Computed values

r²SCAN+D4 gives a two-dimensional crystal of CuSO4 (copper sulfate) in No. 11 (1 layer) (remark: not the ground state) an E_vac − E_CBM of 6.51 eV.